Relaxed structures from a DFT study of these cases:
- a 2-atom Zn cluster on Ru(0001), with a full layer of H in fcc hollows
- a single Zn adatom on Ru(0001), with a full layer of H in fcc hollows
- a 3-atom Zn cluster on Ru(0001), with a full layer of H in fcc hollows
- a 4-atom Zn cluster on Ru(0001), with a full layer of H in fcc hollows
- a 5-atom Zn cluster on Ru(0001), with a full layer of H in fcc hollows
- a 6-atom Zn cluster on Ru(0001), with a full layer of H in fcc hollows

They can include metastable forms and reference structures, such as a clean host or a free molecule. Learned potentials proposed many of the starting structures, and made any amorphous part.

A slab (H16Ru64Zn3), relaxed in r2SCAN+rVV10 with the first 32 atoms held:
83
Lattice="10.788 0 0 -5.394 9.3427 0 0 0 25.9" pbc="T T F"
Ru -0.002 1.559 2
Ru 2.695 1.559 2
Ru 5.392 1.559 2
Ru 8.089 1.559 2
Ru -1.35 3.894 2
Ru 1.347 3.894 2
Ru 4.044 3.894 2
Ru 6.741 3.894 2
Ru -2.699 6.23 2
Ru -0.002 6.23 2
Ru 2.695 6.23 2
Ru 5.392 6.23 2
Ru -4.047 8.566 2
Ru -1.35 8.566 2
Ru 1.347 8.566 2
Ru 4.044 8.566 2
Ru 1.347 0.78 4.126
Ru 4.044 0.78 4.126
Ru 6.741 0.78 4.126
Ru 9.438 0.78 4.126
Ru -0.002 3.116 4.126
Ru 2.695 3.116 4.126
Ru 5.392 3.116 4.126
Ru 8.089 3.116 4.126
Ru -1.35 5.452 4.126
Ru 1.347 5.452 4.126
Ru 4.044 5.452 4.126
Ru 6.741 5.452 4.126
Ru -2.699 7.787 4.126
Ru -0.002 7.787 4.126
Ru 2.695 7.787 4.126
Ru 5.392 7.787 4.126
Ru 0.001 1.564 6.221
Ru 2.691 1.565 6.221
Ru 5.389 1.558 6.24
Ru 8.091 1.558 6.24
Ru -1.348 3.897 6.248
Ru 1.345 3.886 6.206
Ru 4.039 3.897 6.248
Ru 6.739 3.897 6.24
Ru -2.693 6.232 6.221
Ru -0.01 6.235 6.206
Ru 2.702 6.236 6.206
Ru 5.385 6.231 6.221
Ru -4.048 8.566 6.241
Ru -1.349 8.56 6.221
Ru 1.345 8.563 6.248
Ru 4.04 8.561 6.221
Ru 1.346 5.452 8.213
Ru 1.345 0.758 8.332
Ru 4.043 0.781 8.33
Ru 6.739 0.811 8.338
Ru 9.436 0.781 8.331
Ru 5.417 3.102 8.339
Ru 8.062 3.102 8.338
Ru 6.74 5.451 8.33
Ru -2.72 7.8 8.333
Ru 5.411 7.799 8.332
Ru -0.009 3.116 8.409
Ru 2.7 3.116 8.409
Ru -1.355 5.447 8.41
Ru 4.046 5.447 8.409
Ru 0 7.793 8.41
Ru 2.691 7.793 8.409
H 0.001 0 9.379
H 2.691 0.002 9.379
H 5.328 0.004 9.381
H 8.149 0.005 9.38
H 4.012 2.283 9.381
H 6.74 2.337 9.411
H 9.465 2.284 9.38
H 5.424 4.727 9.381
H 8.055 4.727 9.381
H -4.05 7.013 9.379
H -1.397 7.036 9.45
H 1.345 2.285 9.45
H 4.088 7.037 9.45
H -0.66 4.296 9.589
H 3.35 4.295 9.589
H 1.344 7.767 9.589
Zn 1.345 4.011 10.457
Zn 0.098 6.173 10.458
Zn 2.594 6.173 10.458

A slab (H16Ru64Zn3), relaxed in r2SCAN+rVV10 with the first 32 atoms held:
83
Lattice="10.788 0 0 -5.394 9.3427 0 0 0 25.9" pbc="T T F"
Ru -0.002 1.559 2
Ru 2.695 1.559 2
Ru 5.392 1.559 2
Ru 8.089 1.559 2
Ru -1.35 3.894 2
Ru 1.347 3.894 2
Ru 4.044 3.894 2
Ru 6.741 3.894 2
Ru -2.699 6.23 2
Ru -0.002 6.23 2
Ru 2.695 6.23 2
Ru 5.392 6.23 2
Ru -4.047 8.566 2
Ru -1.35 8.566 2
Ru 1.347 8.566 2
Ru 4.044 8.566 2
Ru 1.347 0.78 4.126
Ru 4.044 0.78 4.126
Ru 6.741 0.78 4.126
Ru 9.438 0.78 4.126
Ru -0.002 3.116 4.126
Ru 2.695 3.116 4.126
Ru 5.392 3.116 4.126
Ru 8.089 3.116 4.126
Ru -1.35 5.452 4.126
Ru 1.347 5.452 4.126
Ru 4.044 5.452 4.126
Ru 6.741 5.452 4.126
Ru -2.699 7.787 4.126
Ru -0.002 7.787 4.126
Ru 2.695 7.787 4.126
Ru 5.392 7.787 4.126
Ru 0 1.561 6.219
Ru 2.692 1.558 6.222
Ru 5.393 1.558 6.234
Ru 8.092 1.556 6.226
Ru -1.349 3.894 6.236
Ru 1.344 3.897 6.234
Ru 4.044 3.893 6.23
Ru 6.74 3.897 6.225
Ru -2.698 6.23 6.237
Ru -0.001 6.228 6.23
Ru 2.693 6.232 6.229
Ru 5.39 6.228 6.217
Ru -4.05 8.57 6.233
Ru -1.35 8.566 6.236
Ru 1.346 8.564 6.226
Ru 4.042 8.567 6.229
Ru 4.043 0.778 8.338
Ru 6.728 0.796 8.335
Ru 9.415 0.78 8.339
Ru 2.721 3.124 8.328
Ru 5.392 3.114 8.343
Ru 8.07 3.123 8.334
Ru 1.334 5.446 8.34
Ru 4.053 5.438 8.337
Ru 6.738 5.45 8.34
Ru -1.35 5.462 8.343
Ru -2.697 7.783 8.344
Ru -0.021 7.784 8.337
Ru 5.405 7.772 8.335
Ru 1.37 0.772 8.359
Ru -0.004 3.13 8.384
Ru 2.677 7.774 8.386
H 2.676 0.015 9.397
H 5.388 0.01 9.374
H 8.092 0.015 9.371
H 4.048 2.344 9.383
H 6.734 2.338 9.388
H 1.396 2.385 9.416
H 9.393 2.403 9.391
H 0.001 4.647 9.406
H 2.714 4.663 9.374
H 5.387 4.671 9.38
H 8.077 4.675 9.374
H -1.355 7.016 9.392
H 1.365 7.023 9.418
H 4.081 6.985 9.373
H 6.73 7.009 9.387
H 5.434 9.268 9.362
Zn 0.065 1.647 10.578
Zn 2.905 7.741 10.92
Zn 9.677 0.079 11.901

A slab (H16Ru64Zn3), relaxed in r2SCAN+rVV10 with the first 32 atoms held:
83
Lattice="10.788 0 0 -5.394 9.3427 0 0 0 25.9" pbc="T T F"
Ru -0.002 1.559 2
Ru 2.695 1.559 2
Ru 5.392 1.559 2
Ru 8.089 1.559 2
Ru -1.35 3.894 2
Ru 1.347 3.894 2
Ru 4.044 3.894 2
Ru 6.741 3.894 2
Ru -2.699 6.23 2
Ru -0.002 6.23 2
Ru 2.695 6.23 2
Ru 5.392 6.23 2
Ru -4.047 8.566 2
Ru -1.35 8.566 2
Ru 1.347 8.566 2
Ru 4.044 8.566 2
Ru 1.347 0.78 4.126
Ru 4.044 0.78 4.126
Ru 6.741 0.78 4.126
Ru 9.438 0.78 4.126
Ru -0.002 3.116 4.126
Ru 2.695 3.116 4.126
Ru 5.392 3.116 4.126
Ru 8.089 3.116 4.126
Ru -1.35 5.452 4.126
Ru 1.347 5.452 4.126
Ru 4.044 5.452 4.126
Ru 6.741 5.452 4.126
Ru -2.699 7.787 4.126
Ru -0.002 7.787 4.126
Ru 2.695 7.787 4.126
Ru 5.392 7.787 4.126
Ru 0.001 1.561 6.218
Ru 2.692 1.559 6.223
Ru 5.392 1.558 6.233
Ru 8.091 1.557 6.226
Ru -1.35 3.894 6.236
Ru 1.344 3.897 6.233
Ru 4.043 3.893 6.231
Ru 6.74 3.897 6.224
Ru -2.698 6.23 6.236
Ru -0.001 6.229 6.23
Ru 2.693 6.231 6.227
Ru 5.39 6.229 6.217
Ru -4.05 8.57 6.233
Ru -1.35 8.566 6.235
Ru 1.346 8.564 6.226
Ru 4.042 8.567 6.229
Ru 4.044 0.778 8.339
Ru 6.726 0.794 8.338
Ru 9.415 0.78 8.336
Ru 2.719 3.124 8.331
Ru 5.392 3.115 8.344
Ru 8.069 3.124 8.335
Ru 1.335 5.446 8.342
Ru 4.052 5.44 8.337
Ru 6.737 5.449 8.34
Ru -1.352 5.462 8.345
Ru -2.697 7.784 8.345
Ru -0.02 7.785 8.341
Ru 5.403 7.772 8.336
Ru 1.367 0.773 8.36
Ru -0.005 3.13 8.384
Ru 2.679 7.775 8.376
H 2.679 0.013 9.395
H 5.389 0.01 9.38
H 8.092 0.024 9.366
H 4.046 2.342 9.383
H 6.735 2.339 9.389
H 1.393 2.379 9.424
H 9.389 2.407 9.391
H 0 4.65 9.405
H 2.709 4.665 9.376
H 5.387 4.672 9.379
H 8.077 4.676 9.376
H -1.355 7.014 9.392
H 1.354 7.016 9.422
H 4.074 6.994 9.375
H 6.732 7.005 9.384
H 5.431 9.268 9.362
Zn 0.035 1.64 10.576
Zn 2.763 7.762 10.916
Zn 9.573 0.094 11.864

A slab (H16Ru64Zn3), relaxed in RPBE with the first 32 atoms held:
83
Lattice="10.788 0 0 -5.394 9.3427 0 0 0 25.9" pbc="T T F"
Ru -0.002 1.559 2
Ru 2.695 1.559 2
Ru 5.392 1.559 2
Ru 8.089 1.559 2
Ru -1.35 3.894 2
Ru 1.347 3.894 2
Ru 4.044 3.894 2
Ru 6.741 3.894 2
Ru -2.699 6.23 2
Ru -0.002 6.23 2
Ru 2.695 6.23 2
Ru 5.392 6.23 2
Ru -4.047 8.566 2
Ru -1.35 8.566 2
Ru 1.347 8.566 2
Ru 4.044 8.566 2
Ru 1.347 0.78 4.126
Ru 4.044 0.78 4.126
Ru 6.741 0.78 4.126
Ru 9.438 0.78 4.126
Ru -0.002 3.116 4.126
Ru 2.695 3.116 4.126
Ru 5.392 3.116 4.126
Ru 8.089 3.116 4.126
Ru -1.35 5.452 4.126
Ru 1.347 5.452 4.126
Ru 4.044 5.452 4.126
Ru 6.741 5.452 4.126
Ru -2.699 7.787 4.126
Ru -0.002 7.787 4.126
Ru 2.695 7.787 4.126
Ru 5.392 7.787 4.126
Ru 0.001 1.564 6.266
Ru 2.693 1.564 6.266
Ru 5.391 1.557 6.288
Ru 8.091 1.558 6.288
Ru -1.344 3.898 6.298
Ru 1.347 3.893 6.255
Ru 4.038 3.898 6.298
Ru 6.741 3.897 6.288
Ru -2.693 6.229 6.266
Ru -0.003 6.231 6.256
Ru 2.697 6.231 6.256
Ru 5.387 6.229 6.266
Ru -4.047 8.566 6.285
Ru -1.346 8.561 6.266
Ru 1.347 8.559 6.298
Ru 4.041 8.561 6.266
Ru 1.347 5.451 8.322
Ru 1.347 0.761 8.416
Ru 4.046 0.781 8.419
Ru 6.741 0.806 8.429
Ru 9.436 0.781 8.418
Ru 5.415 3.103 8.429
Ru 8.067 3.103 8.429
Ru 6.741 5.449 8.419
Ru -2.715 7.796 8.416
Ru 5.409 7.797 8.416
Ru -0.004 3.114 8.516
Ru 2.699 3.114 8.516
Ru -1.353 5.449 8.516
Ru 4.047 5.449 8.516
Ru -0.001 7.791 8.517
Ru 2.696 7.791 8.517
H 5.327 0.006 9.496
H 8.155 0.007 9.496
H 4.015 2.278 9.496
H 6.741 2.337 9.514
H 9.467 2.278 9.496
H 5.43 4.727 9.496
H 8.053 4.727 9.496
H -4.047 7.015 9.478
H -5.389 9.341 9.478
H -2.704 9.341 9.478
H 1.347 2.263 9.562
H -1.415 7.046 9.562
H 4.109 7.046 9.562
H -0.675 4.285 9.705
H 3.368 4.284 9.705
H 1.346 7.786 9.706
Zn 1.347 3.969 10.677
Zn 0.064 6.192 10.676
Zn 2.63 6.192 10.678

A slab (H16Ru64Zn3), relaxed in PBEsol with the first 32 atoms held:
83
Lattice="10.788 0 0 -5.394 9.3427 0 0 0 25.9" pbc="T T F"
Ru -0.002 1.559 2
Ru 2.695 1.559 2
Ru 5.392 1.559 2
Ru 8.089 1.559 2
Ru -1.35 3.894 2
Ru 1.347 3.894 2
Ru 4.044 3.894 2
Ru 6.741 3.894 2
Ru -2.699 6.23 2
Ru -0.002 6.23 2
Ru 2.695 6.23 2
Ru 5.392 6.23 2
Ru -4.047 8.566 2
Ru -1.35 8.566 2
Ru 1.347 8.566 2
Ru 4.044 8.566 2
Ru 1.347 0.78 4.126
Ru 4.044 0.78 4.126
Ru 6.741 0.78 4.126
Ru 9.438 0.78 4.126
Ru -0.002 3.116 4.126
Ru 2.695 3.116 4.126
Ru 5.392 3.116 4.126
Ru 8.089 3.116 4.126
Ru -1.35 5.452 4.126
Ru 1.347 5.452 4.126
Ru 4.044 5.452 4.126
Ru 6.741 5.452 4.126
Ru -2.699 7.787 4.126
Ru -0.002 7.787 4.126
Ru 2.695 7.787 4.126
Ru 5.392 7.787 4.126
Ru 0.001 1.563 6.214
Ru 2.692 1.563 6.214
Ru 5.391 1.558 6.231
Ru 8.091 1.558 6.231
Ru -1.348 3.896 6.24
Ru 1.347 3.888 6.203
Ru 4.041 3.896 6.24
Ru 6.741 3.897 6.231
Ru -2.693 6.231 6.214
Ru -0.007 6.234 6.203
Ru 2.701 6.234 6.203
Ru 5.387 6.231 6.214
Ru -4.047 8.566 6.227
Ru -1.348 8.561 6.214
Ru 1.347 8.563 6.24
Ru 4.042 8.561 6.214
Ru 1.347 5.452 8.212
Ru 1.347 0.757 8.316
Ru 4.045 0.781 8.317
Ru 6.741 0.809 8.329
Ru 9.437 0.781 8.317
Ru 5.418 3.101 8.329
Ru 8.064 3.101 8.329
Ru 6.741 5.45 8.317
Ru -2.719 7.799 8.317
Ru 5.413 7.799 8.317
Ru -0.007 3.115 8.39
Ru 2.7 3.115 8.39
Ru -1.353 5.448 8.39
Ru 4.047 5.448 8.39
Ru 0 7.792 8.39
Ru 2.694 7.792 8.39
H 0.002 0 9.363
H 2.692 0 9.363
H 5.334 0.006 9.368
H 8.148 0.006 9.368
H 1.347 2.269 9.425
H 4.018 2.284 9.368
H 6.741 2.337 9.397
H 9.463 2.285 9.367
H 5.425 4.721 9.368
H 8.056 4.722 9.368
H -4.048 7.012 9.363
H -1.409 7.043 9.425
H 4.103 7.043 9.425
H -0.705 4.267 9.573
H 3.399 4.267 9.573
H 1.347 7.821 9.573
Zn 1.347 4.008 10.438
Zn 0.097 6.173 10.438
Zn 2.597 6.173 10.438

A slab (H16Ru64Zn3), relaxed in RPBE with the first 32 atoms held:
83
Lattice="10.788 0 0 -5.394 9.3427 0 0 0 25.9" pbc="T T F"
Ru -0.002 1.559 2
Ru 2.695 1.559 2
Ru 5.392 1.559 2
Ru 8.089 1.559 2
Ru -1.35 3.894 2
Ru 1.347 3.894 2
Ru 4.044 3.894 2
Ru 6.741 3.894 2
Ru -2.699 6.23 2
Ru -0.002 6.23 2
Ru 2.695 6.23 2
Ru 5.392 6.23 2
Ru -4.047 8.566 2
Ru -1.35 8.566 2
Ru 1.347 8.566 2
Ru 4.044 8.566 2
Ru 1.347 0.78 4.126
Ru 4.044 0.78 4.126
Ru 6.741 0.78 4.126
Ru 9.438 0.78 4.126
Ru -0.002 3.116 4.126
Ru 2.695 3.116 4.126
Ru 5.392 3.116 4.126
Ru 8.089 3.116 4.126
Ru -1.35 5.452 4.126
Ru 1.347 5.452 4.126
Ru 4.044 5.452 4.126
Ru 6.741 5.452 4.126
Ru -2.699 7.787 4.126
Ru -0.002 7.787 4.126
Ru 2.695 7.787 4.126
Ru 5.392 7.787 4.126
Ru -0.001 1.56 6.265
Ru 2.691 1.558 6.269
Ru 5.392 1.557 6.282
Ru 8.092 1.556 6.275
Ru -1.348 3.893 6.285
Ru 1.343 3.896 6.282
Ru 4.042 3.894 6.278
Ru 6.74 3.897 6.271
Ru -2.698 6.23 6.283
Ru -0.001 6.229 6.277
Ru 2.693 6.234 6.28
Ru 5.39 6.229 6.263
Ru -4.051 8.572 6.281
Ru -1.349 8.566 6.282
Ru 1.349 8.563 6.277
Ru 4.039 8.566 6.281
Ru 4.043 0.778 8.429
Ru 6.728 0.791 8.427
Ru 9.418 0.78 8.437
Ru 2.716 3.122 8.418
Ru 5.392 3.116 8.434
Ru 8.072 3.123 8.424
Ru 1.334 5.447 8.43
Ru 4.053 5.441 8.426
Ru 6.738 5.449 8.43
Ru -1.352 5.46 8.434
Ru -2.697 7.784 8.434
Ru -0.018 7.784 8.43
Ru 5.401 7.774 8.425
Ru 1.363 0.773 8.462
Ru -0.005 3.127 8.491
Ru 2.681 7.777 8.509
H 2.681 0.011 9.505
H 5.387 0.01 9.486
H 8.093 0.037 9.499
H 4.047 2.343 9.488
H 6.733 2.339 9.492
H 1.407 2.383 9.542
H 9.382 2.402 9.516
H 0 4.656 9.515
H 2.71 4.661 9.479
H 5.388 4.672 9.489
H 8.076 4.675 9.484
H -1.355 7.014 9.498
H 1.342 7.01 9.539
H 4.086 6.985 9.501
H 6.733 7.005 9.488
H 5.432 9.265 9.492
Zn 0.067 1.67 10.785
Zn 2.764 7.76 11.148
Zn 9.62 0.115 12.2

A slab (H16Ru64Zn3), relaxed in PBEsol with the first 32 atoms held:
83
Lattice="10.788 0 0 -5.394 9.3427 0 0 0 25.9" pbc="T T F"
Ru -0.002 1.559 2
Ru 2.695 1.559 2
Ru 5.392 1.559 2
Ru 8.089 1.559 2
Ru -1.35 3.894 2
Ru 1.347 3.894 2
Ru 4.044 3.894 2
Ru 6.741 3.894 2
Ru -2.699 6.23 2
Ru -0.002 6.23 2
Ru 2.695 6.23 2
Ru 5.392 6.23 2
Ru -4.047 8.566 2
Ru -1.35 8.566 2
Ru 1.347 8.566 2
Ru 4.044 8.566 2
Ru 1.347 0.78 4.126
Ru 4.044 0.78 4.126
Ru 6.741 0.78 4.126
Ru 9.438 0.78 4.126
Ru -0.002 3.116 4.126
Ru 2.695 3.116 4.126
Ru 5.392 3.116 4.126
Ru 8.089 3.116 4.126
Ru -1.35 5.452 4.126
Ru 1.347 5.452 4.126
Ru 4.044 5.452 4.126
Ru 6.741 5.452 4.126
Ru -2.699 7.787 4.126
Ru -0.002 7.787 4.126
Ru 2.695 7.787 4.126
Ru 5.392 7.787 4.126
Ru 0.001 1.56 6.213
Ru 2.692 1.558 6.215
Ru 5.393 1.557 6.225
Ru 8.091 1.556 6.219
Ru -1.349 3.894 6.228
Ru 1.344 3.897 6.225
Ru 4.043 3.893 6.222
Ru 6.74 3.897 6.216
Ru -2.698 6.23 6.227
Ru -0.001 6.228 6.222
Ru 2.693 6.231 6.221
Ru 5.39 6.229 6.209
Ru -4.05 8.57 6.225
Ru -1.349 8.566 6.226
Ru 1.347 8.563 6.22
Ru 4.042 8.567 6.223
Ru 1.368 0.772 8.347
Ru 4.044 0.778 8.324
Ru 6.727 0.794 8.324
Ru 9.416 0.78 8.327
Ru 2.72 3.124 8.315
Ru 5.392 3.115 8.327
Ru 8.069 3.124 8.319
Ru 1.335 5.445 8.328
Ru 4.053 5.44 8.322
Ru 6.738 5.449 8.325
Ru -1.351 5.462 8.33
Ru -2.696 7.784 8.329
Ru -0.02 7.785 8.326
Ru 5.404 7.771 8.322
Ru -0.004 3.13 8.37
Ru 2.68 7.775 8.365
H 2.682 0.011 9.381
H 5.389 0.009 9.364
H 8.091 0.027 9.357
H 4.048 2.342 9.366
H 6.734 2.34 9.371
H 1.4 2.382 9.405
H 9.386 2.409 9.379
H 0 4.652 9.39
H 2.71 4.664 9.36
H 5.389 4.671 9.364
H 8.077 4.675 9.36
H -1.355 7.014 9.376
H 1.349 7.013 9.405
H 4.079 6.989 9.362
H 6.734 7.005 9.368
H 5.433 9.265 9.354
Zn 0.04 1.642 10.558
Zn 2.768 7.764 10.902
Zn 9.582 0.095 11.848

A slab (H16Ru64Zn4), relaxed in r2SCAN+rVV10 with the first 32 atoms held:
84
Lattice="10.788 0 0 -5.394 9.3427 0 0 0 25.9" pbc="T T F"
Ru -0.002 1.559 2
Ru 2.695 1.559 2
Ru 5.392 1.559 2
Ru 8.089 1.559 2
Ru -1.35 3.894 2
Ru 1.347 3.894 2
Ru 4.044 3.894 2
Ru 6.741 3.894 2
Ru -2.699 6.23 2
Ru -0.002 6.23 2
Ru 2.695 6.23 2
Ru 5.392 6.23 2
Ru -4.047 8.566 2
Ru -1.35 8.566 2
Ru 1.347 8.566 2
Ru 4.044 8.566 2
Ru 1.347 0.78 4.126
Ru 4.044 0.78 4.126
Ru 6.741 0.78 4.126
Ru 9.438 0.78 4.126
Ru -0.002 3.116 4.126
Ru 2.695 3.116 4.126
Ru 5.392 3.116 4.126
Ru 8.089 3.116 4.126
Ru -1.35 5.452 4.126
Ru 1.347 5.452 4.126
Ru 4.044 5.452 4.126
Ru 6.741 5.452 4.126
Ru -2.699 7.787 4.126
Ru -0.002 7.787 4.126
Ru 2.695 7.787 4.126
Ru 5.392 7.787 4.126
Ru -0.002 1.567 6.245
Ru 2.699 1.56 6.199
Ru 5.392 1.56 6.235
Ru 8.086 1.561 6.199
Ru -1.349 3.891 6.24
Ru 1.345 3.891 6.24
Ru 4.046 3.901 6.23
Ru 6.738 3.901 6.23
Ru -0.002 6.23 6.237
Ru 5.392 6.21 6.187
Ru -4.03 8.567 6.224
Ru -1.358 8.564 6.231
Ru 1.354 8.564 6.23
Ru 4.026 8.567 6.224
Ru -2.704 6.236 6.251
Ru 2.701 6.236 6.251
Ru 5.392 7.767 8.228
Ru 1.41 0.794 8.342
Ru 4.048 0.798 8.332
Ru 6.736 0.798 8.332
Ru 9.374 0.794 8.342
Ru 2.707 3.107 8.328
Ru 5.392 3.09 8.331
Ru 8.077 3.106 8.328
Ru -1.32 5.449 8.332
Ru 1.316 5.449 8.332
Ru -0.002 7.777 8.327
Ru -0.002 3.134 8.425
Ru 4.043 5.454 8.403
Ru 6.741 5.454 8.403
Ru -2.695 7.782 8.46
Ru 2.691 7.782 8.46
H 5.392 9.32 9.088
H 5.393 0.022 9.35
H 4.042 2.333 9.393
H 6.741 2.332 9.393
H -1.38 2.471 9.444
H 1.377 2.472 9.444
H -0.002 4.643 9.43
H 2.747 4.612 9.366
H 5.393 4.639 9.449
H 8.036 4.613 9.366
H -1.322 7.064 9.401
H 1.318 7.063 9.4
H -2.549 9.288 9.477
H 2.545 9.289 9.477
H -3.37 6.604 9.605
H 3.366 6.604 9.605
Zn 5.393 6.412 10.437
Zn -0.002 1.484 10.557
Zn -4.118 8.601 10.573
Zn 4.113 8.601 10.572

A slab (H16Ru64Zn4), relaxed in r2SCAN+rVV10 with the first 32 atoms held:
84
Lattice="10.788 0 0 -5.394 9.3427 0 0 0 25.9" pbc="T T F"
Ru -0.002 1.559 2
Ru 2.695 1.559 2
Ru 5.392 1.559 2
Ru 8.089 1.559 2
Ru -1.35 3.894 2
Ru 1.347 3.894 2
Ru 4.044 3.894 2
Ru 6.741 3.894 2
Ru -2.699 6.23 2
Ru -0.002 6.23 2
Ru 2.695 6.23 2
Ru 5.392 6.23 2
Ru -4.047 8.566 2
Ru -1.35 8.566 2
Ru 1.347 8.566 2
Ru 4.044 8.566 2
Ru 1.347 0.78 4.126
Ru 4.044 0.78 4.126
Ru 6.741 0.78 4.126
Ru 9.438 0.78 4.126
Ru -0.002 3.116 4.126
Ru 2.695 3.116 4.126
Ru 5.392 3.116 4.126
Ru 8.089 3.116 4.126
Ru -1.35 5.452 4.126
Ru 1.347 5.452 4.126
Ru 4.044 5.452 4.126
Ru 6.741 5.452 4.126
Ru -2.699 7.787 4.126
Ru -0.002 7.787 4.126
Ru 2.695 7.787 4.126
Ru 5.392 7.787 4.126
Ru 0.002 1.563 6.222
Ru 2.692 1.567 6.211
Ru 5.386 1.564 6.232
Ru 8.091 1.558 6.248
Ru -1.348 3.904 6.25
Ru 1.343 3.884 6.219
Ru 4.044 3.886 6.235
Ru -2.699 6.233 6.231
Ru -0.007 6.238 6.207
Ru 2.697 6.244 6.209
Ru 5.4 6.238 6.213
Ru -4.05 8.557 6.237
Ru -1.349 8.555 6.231
Ru 1.344 8.562 6.232
Ru 4.042 8.56 6.233
Ru 6.74 3.905 6.251
Ru 1.361 5.466 8.23
Ru 1.353 0.769 8.322
Ru 4.041 0.779 8.326
Ru 6.732 0.814 8.327
Ru 9.438 0.803 8.325
Ru 5.409 3.095 8.349
Ru 8.083 3.09 8.334
Ru 4.009 5.456 8.281
Ru -2.711 7.814 8.33
Ru -0.01 3.114 8.407
Ru 2.706 3.105 8.406
Ru -1.334 5.448 8.411
Ru 6.711 5.426 8.436
Ru -0.001 7.802 8.409
Ru 2.693 7.77 8.434
Ru 5.387 7.799 8.387
H 8.074 0.029 9.339
H 2.695 0.013 9.388
H 5.335 0.008 9.382
H -1.313 2.282 9.397
H 1.328 2.28 9.448
H 4.008 2.268 9.393
H 6.732 2.289 9.399
H -2.7 4.838 9.41
H -4.031 7.022 9.44
H -1.384 7.032 9.445
H -5.335 9.339 9.377
H 3.494 4.218 9.495
H -0.689 4.286 9.587
H 6.03 4.407 9.635
H 1.366 7.736 9.611
H 4.013 7.812 9.568
Zn 1.371 4.017 10.442
Zn 0.193 6.208 10.445
Zn 2.759 6.109 10.538
Zn 5.202 6.071 10.473

A slab (H16Ru64Zn4), relaxed in r2SCAN+rVV10 with the first 32 atoms held:
84
Lattice="10.788 0 0 -5.394 9.3427 0 0 0 25.9" pbc="T T F"
Ru -0.002 1.559 2
Ru 2.695 1.559 2
Ru 5.392 1.559 2
Ru 8.089 1.559 2
Ru -1.35 3.894 2
Ru 1.347 3.894 2
Ru 4.044 3.894 2
Ru 6.741 3.894 2
Ru -2.699 6.23 2
Ru -0.002 6.23 2
Ru 2.695 6.23 2
Ru 5.392 6.23 2
Ru -4.047 8.566 2
Ru -1.35 8.566 2
Ru 1.347 8.566 2
Ru 4.044 8.566 2
Ru 1.347 0.78 4.126
Ru 4.044 0.78 4.126
Ru 6.741 0.78 4.126
Ru 9.438 0.78 4.126
Ru -0.002 3.116 4.126
Ru 2.695 3.116 4.126
Ru 5.392 3.116 4.126
Ru 8.089 3.116 4.126
Ru -1.35 5.452 4.126
Ru 1.347 5.452 4.126
Ru 4.044 5.452 4.126
Ru 6.741 5.452 4.126
Ru -2.699 7.787 4.126
Ru -0.002 7.787 4.126
Ru 2.695 7.787 4.126
Ru 5.392 7.787 4.126
Ru -0.002 1.559 6.23
Ru 2.696 1.56 6.228
Ru 5.394 1.556 6.216
Ru 8.087 1.563 6.235
Ru -1.355 3.891 6.238
Ru 1.348 3.895 6.228
Ru 6.742 3.896 6.225
Ru -2.696 6.232 6.216
Ru 0 6.229 6.225
Ru 2.694 6.233 6.216
Ru 5.394 6.231 6.225
Ru -4.053 8.564 6.238
Ru -1.35 8.568 6.225
Ru 1.352 8.569 6.227
Ru 4.046 8.562 6.236
Ru 4.041 3.893 6.251
Ru 1.334 0.776 8.339
Ru 4.046 0.756 8.329
Ru 6.743 0.757 8.334
Ru 9.443 0.784 8.341
Ru -0.013 3.108 8.34
Ru -1.319 5.469 8.327
Ru 1.326 5.467 8.329
Ru 6.766 5.467 8.326
Ru -2.668 7.806 8.326
Ru 0 7.789 8.336
Ru 2.676 7.801 8.334
Ru 2.658 3.095 8.372
Ru 5.391 3.118 8.373
Ru 8.105 3.108 8.391
Ru 4.045 5.45 8.374
Ru 5.393 7.806 8.391
H 5.393 0.004 9.382
H 1.339 2.335 9.429
H 4.065 2.294 9.352
H 6.75 2.262 9.41
H 9.425 2.351 9.409
H -2.617 4.703 9.392
H -0.005 4.689 9.381
H 2.666 4.715 9.352
H -1.347 7.01 9.388
H 1.348 7.009 9.383
H -3.982 7.065 9.392
H 3.981 7.055 9.41
H -2.687 9.335 9.38
H 2.687 9.341 9.382
H 5.397 9.327 9.408
H 4.812 4.34 9.506
Zn 6.72 3.966 10.52
Zn 5.445 6.176 10.521
Zn 2.704 3.119 10.914
Zn 4.606 4.221 11.822
